DFT results

Compound & Symmetry & System & Theory & Remark & Result \\
\hline
alpha-Al2O3 & R-3c & Pd on Al's site, in its lowest form at each charge & HSE06 & the supercell may bias an open shell's anisotropy; not checked against measurements & strain derivative of the defect formation energy, dE_f/dε, for biaxial tension in the (001) plane, q = -1, EF at the VBM -364 meV/%; linear coefficient of E_f(ε) for uniaxial stress in the [100] direction, ε > 0 in tension, charge state -1, εF at the VBM -127 meV/% \\
amorphous Ga2O3 & - & O atom (bonded to 3 Ga; 2.29 Å from the defect) at an O vacancy holding one H (charge +1; as H on metal; the missing O was bonded to 3 Ga; nearest metals Ga at 1.8 Å, Ga at 1.9 Å, Ga at 2.4 Å, Ga at 3.3 Å and Ga at 3.6 Å) & r2SCAN & such values missed their lab check; a learned potential made the glass & oxygen-17 quadrupolar coupling C_Q 6.10 MHz; EFG tensor asymmetry 0.28 \\
C2H2 + O → CHC + OH reaction with all species adsorbed on W(110) & - & - & harmonic transition-state theory on optB88-vdW//rev-vdW-DF2 & the same calculation in rev-vdW-DF2 missed its lab check on barriers & base-10 logarithm of the per-site forward rate constant in s⁻¹ at 200 °C and unit coverages -6.5; base-10 logarithm of the per-site forward rate constant in s⁻¹ at 300 °C and unit coverages -3.0; base-10 logarithm of the per-site forward rate constant in s⁻¹ at 400 °C and unit coverages -0.6; log10 of the reverse rate coefficient in s⁻¹ per surface site at 300 °C, for unit coverages of the reacting species 8.1 \\
gaseous AgBr & - & name: silver monobromide & ωB97M-V without VV10//ωB97X-D3(BJ) & - & dipole moment μ 5.88 D \\
orthorhombic TiSi2 & Fddd, No. 70 & V_Ti–N complex & r2SCAN+rVV10 on rescaled r2SCAN geometries & not checked against measurements & base-10 logarithm of the number of vacancies per host atom needed to bind half of the nitrogen atoms at 100 °C -10.3; base-10 logarithm of the number of vacancies per host atom needed to bind half of the nitrogen atoms at 400 °C -6.0; base-10 logarithm of the number of vacancies per host atom needed to bind half of the nitrogen atoms at 800 °C -4.0 \\
amorphous HfO2 surface bearing 6.7 OH groups per nm² & - & reaction O-H* + HfCl4 → O-HfCl3* + HCl at a full inhibitor layer of aniline (bound by aniline + OH* → C6H6N* + H2O; 4.2 per nm²), 1.19 nm² cell & r2SCAN+rVV10 & one patch of a glass that a learned potential made & interatomic distance between the reacting hydrogen and chlorine atoms at the transition state 1.55 Å; interatomic distance between the reacting hafnium and oxygen atoms at the transition state 2.16 Å; interatomic distance between the reacting oxygen and hydrogen atoms at the transition state 1.19 Å; interatomic distance between the reacting hafnium and chlorine atoms at the transition state 3.48 Å \\
MoO2Cl2(a) → MoOCl2(a) + O(a) on the Mo(110) facet & - & - & r2SCAN+rVV10//rev-vdW-DF2 & the same calculation in rev-vdW-DF2 missed its lab check; the saddle has no imaginary mode on a rigid slab; it probably has a faster way to split; further bonds break past the saddle & forward activation barrier from the adsorbed reactant 0.36 eV; transition-state energy relative to the gas-phase reactant -5.21 eV \\
(101) surface of α-cristobalite SiO2 with a single-silanol density of 4.9 nm⁻² & - & C atom (in C12H34HfN4; bonded to 2 H, N and C; one of 4 alike) of reacted Hf(NEtMe)4 (turned into C12H34HfN4 (with H2 from the slab, on O)), coverage 0.61 per nm² & r2SCAN ΔSCF on r2SCAN+rVV10 geometries & its lab check passed, but had no case like this; other products may be lower & C 1s core-level binding energy (CLBE, from the surface's pre-adsorption vacuum level, aligned to one measured peak) 291.87 eV \\